According to LDA, a neutral Li vacancy in FrLiMgTe$_{2}$ in I$\bar{4}$m2 (25-atom simulation cell) (remark: doubtful) has a net μ$_{spin}$ per cell of 0.009 μB and a highest spin magnetic moment among all atomic sites of 0.001 μB. According to MS-B86bl, B substituting for P (next to 3 Mo and 3 W) in TaW2MoP4 in P3m1 (1 in 16) (remark: doubtful: it includes the strain energy of another functional's geometry) has a substitution energy of 0.6 eV. At the PET-OMat-S (machine-learned potential) level, W substituting for Zn in zinc-blende ZnS in F-43m (1 in 16) shows a substitution energy of 4.4 eV. At the PBEsol+DMFT level, the (110) surface of Sc2FePt in P4/mmm (9.0 Å film) shows a largest paramagnetic-state d-shell local moment at long times of 1.824 μB, a largest instantaneous d-shell moment m$_{inst}$ of 2.308 μB and a quasiparticle mass renormalisation of 2.698. At the OFR2 level, W$_{6}$PdIr in Pm$\bar{3}$ shows a ΔH$_{f}$ of 0.1 eV atom⁻¹. At the PBEsol level, Sr$_{5}$Ga$_{2}$ in C2/c shows a bulk modulus B of 19 GPa. According to rMS-RPBEl, Hf on the Sr site (11-fold site) in Sr$_{6}$PtBi$_{2}$ in P$\bar{6}$2m (sublattice concentration 1/18) has a density of electronic states g(E) within roughly 0.4 eV on either side of the Fermi level of 0.627 states/eV per atom. At the HSE12s level, Cd on the Ag site (next to 7 Ag, 2 Au and 2 Ga) in Au$_{3}$Ag$_{7}$Ga in P3 (sublattice concentration 1/21) shows a density of electronic states g(E) within roughly 0.4 eV on either side of the Fermi level of 0.253 states/eV per atom. At the PBEsol level, the (100) surface of CoNi$_{3}$ in Imm2 (4.9-Å-thick slab) shows a surface energy per unit area of 2.8 J/m2. At the MVS level, SrMg$_{4}$La$_{5}$ in P4/mmm shows a density of electronic states g(E) within roughly 0.4 eV on either side of the Fermi level of 1.028 states/eV per atom. According to LDA, LuZnSn$_{2}$ in P4/nmm (remark: doubtful: it includes the strain energy of another functional's geometry) has a ΔH$_{f}$ of -0.4 eV atom⁻¹. At the r²SCAN level, Ca on the Pd site in CsCl-type PdIn (sublattice concentration 1/16) shows a density of electronic states g(E) within roughly 0.4 eV on either side of the Fermi level of 0.351 states/eV per atom. According to HSE06, Mn substituting for Ge in β-MoGe2 in I4/mmm (1 in 18) has a substitution energy of 0.9 eV. At the rVV10 level, a neutral Br self-interstitial in CuMnBr$_{6}$ in C2/m (relative to the pure elements, supercell of 24 atoms) shows a formation energy of 0.5 eV. According to HISS, the (010) surface of URuB$_{4}$ in Cmmm (14.0-Å-thick slab) has a density of electronic states g(E) within roughly 0.2 eV on either side of the Fermi level of 0.198 states/eV per atom. According to rev-vdW-DF2, a sheet of Mg3Sn5O8 in Cmm2 (1 layer) has an energy of cleavage of 0.2 J/m2.